First-principles data

- (110)-oriented L10 NiCo surface (space group P4/mmm), 8.6 Å slab: DFT-LDA work function φ 5.18 eV